Calculated properties

optPBE-vdW run on BaPdP (space group #187) finished: electronic density of states near the Fermi level (within about 0.2 eV) = 0.550 states/eV per atom, avg. Fermi velocity vF = 4.822 10⁵ m/s
BEEF-vdW run on In5Sn (space group #155) finished: electronic density of states near the Fermi level (within about 0.2 eV) = 0.498 states/eV per atom
PBEsol run on Pt5Cu(010) slab (space group #65), t_film = 5.8 Å finished: electronic density of states near the Fermi level (within about 0.2 eV) = 1.337 states/eV per atom
rev-vdW-DF2 run on Pd2PtGe2(010) slab (space group #36), t_film = 13.6 Å finished: electronic density of states near the Fermi level (within about 0.2 eV) = 0.264 states/eV per atom
HSE12s run on TiVSn(001) slab (space group #139), t_film = 14.3 Å finished: electronic density of states near the Fermi level (within about 0.2 eV) = 0.392 states/eV per atom
r2SCAN run on YTi2Rh2(100) slab (space group #139), t_film = 4.2 Å finished: electronic density of states near the Fermi level (within about 0.2 eV) = 1.161 states/eV per atom
HSE03 run on Ti5MnRh4 (space group #123) finished: electronic density of states near the Fermi level (within about 0.2 eV) = 0.499 states/eV per atom
PBEsol+D3(BJ) run on Mg3ZnIn(110) slab (space group #12), t_film = 8.1 Å (remark: doubtful) finished: electronic density of states near the Fermi level (within about 0.2 eV) = 0.352 states/eV per atom